## CaPd2Ga3 (P6/mmm)
HSE12+SOC results
average DOS within approximately ±0.2 eV of the Fermi level: 0.353 states/eV per atom

## MgCa (#221)
AM05 results
average DOS within approximately ±0.2 eV of the Fermi level: 0.902 states/eV per atom
mean magnitude of the group velocity on the Fermi surface: 5.564 10⁵ m/s
unscreened plasma energy averaged over polarisation directions: 5.642 eV
ρ × λ (directional average): 10.77 10⁻¹⁶ Ω m²

## AgCu4In (F-43m)
r2SCAN+SOC results
average DOS within approximately ±0.2 eV of the Fermi level: 0.363 states/eV per atom

## ZrO (P4/nmm)
r2SCAN results
average DOS within approximately ±0.2 eV of the Fermi level: 0.248 states/eV per atom
mean magnitude of the group velocity on the Fermi surface: 4.540 10⁵ m/s

## Co2Fe3 (C2/m), -2.4% biaxial strain in the (001) plane
N12 results
average DOS within approximately ±0.2 eV of the Fermi level: 0.922 states/eV per atom
spin polarization near the Fermi level: -52.58 %
maximum spin magnetic moment on a single atom: 2.469 Bohr magnetons
energy relative to the unstrained structure: 17.03 meV/atom
half-trace of the in-plane stress tensor (compression negative): -10.37 GPa

## Zn4AgAu3 (#166), at 5 GPa
PBEsol results
average DOS within approximately ±0.2 eV of the Fermi level: 0.233 states/eV per atom

## Hf3Se2 (#139), +1.5% uniaxial strain along [110]
r2SCAN+D3(BJ) results
average DOS within approximately ±0.2 eV of the Fermi level: 0.299 states/eV per atom
energy relative to the unstrained structure: 3.938 meV/atom
σ_uniaxial (tensile > 0): 3.817 GPa

## MgZr3 (I4/mmm)
r2SCAN results
remark: doubtful: the average over energy may be far from the value at the Fermi level itself, and can even change the other way
average DOS within approximately ±0.2 eV of the Fermi level: 0.776 states/eV per atom

## CuAsS (#31), on the lattice of NiAsS
r2SCAN results
average DOS within approximately ±0.2 eV of the Fermi level: 0.363 states/eV per atom
unscreened plasma energy averaged over polarisation directions: 4.105 eV
ρ × λ (directional average): 16.85 10⁻¹⁶ Ω m²

## ZnZr3 (#221)
HSE06 results
average DOS within approximately ±0.2 eV of the Fermi level: 0.716 states/eV per atom
shear modulus (VRH average): 49.25 GPa
VRH Young's modulus: 126.1 GPa
C11: 148.6 GPa
C12: 69.17 GPa
C44: 56.87 GPa

## In4NAs3 (#25)
MS1 results
average DOS within approximately ±0.2 eV of the Fermi level: 0.036 states/eV per atom

## Cu2GeS3 (#44), -2.25% uniaxial strain along [010]
PBEsol results
average DOS within approximately ±0.2 eV of the Fermi level: 0.104 states/eV per atom
energy relative to the unstrained structure: 3.169 meV/atom
σ_uniaxial (tensile > 0): -2.477 GPa